When O segregated to the coincidence interface between Ir(111) and TiN(001) (substitutional at the Ir site under greatest compression, 1.02 nm² per solute, 16:11 supercell matching, rotation 4.3°, in-plane strain in TiN of 3.6% and 0.3%) is calculated with DFT (r2SCAN) (remark: not checked against measurements; an idealized interface, with no sites tried inside the TiN; the solute relaxes over 1 Å off that site), the segregation energy from substitutional solution in bulk iridium (negative when the solute is bound) is -0.96 eV.